Calculated properties

Compound, Space group, System, Method, Remark, Static dielectric constant, observed
Sn2Ba3O7, #65, ε_biax = -1% in the (001) plane, r²SCAN, -, 20.6, -
Ba2OPo, #129, -, r²SCAN, -, 16.5, -
YSc2In2N5, Cm, +4.5% biaxial strain in the (001) plane, PBEsol, -, 115.5, -
TaCa2CsO5, #71, -, r²SCAN, -, 25.1, -
Al4TeS5, P1, -, PBEsol, -, 8.9, -
TlHCl, I4/mmm, -, r²SCAN, -, 11.2, -
ThCaLi2Te4, #10, -, PBEsol, doubtful, 18.7, -
zinc-blende aluminum arsenide, #216, -, PBEsol, -, 11.5, "static permittivity 10.1 (zincblende, 298 K)"
1:2 ordered perovskite barium calcium tantalate, -, [1-100]–[11-20] shear strain: +4.5%, r²SCAN, -, 64.0, "unstrained Ba3CaTa2O9 (perovskite, P-3m1): static permittivity 30 (ceramic, at 7 GHz)"
CsMg4PAs2, P4/mmm, at 1.5 GPa, r2SCAN+D3(BJ), -, 10.9, -
clinocervantite (antimony tetroxide), -, -, r²SCAN, -, 19.5, SbO2 (Pna21): static permittivity 10.1 (at about 2 MHz)
KFrF2, #166, ε_biax = -2.4% in the (0001) plane, r²SCAN, -, 7.5, -
YSbO3, #160, -, PBEsol, -, 8.8, -
Ga2Al5Sb7, R3m, -, PBEsol, doubtful, 15.0, -
zinc germanium nitride, #166, -, PBEsol, doubtful, 58.5, -
Bi2SrO6, #162, under an applied pressure of 3 GPa, r²SCAN, -, 10.6, -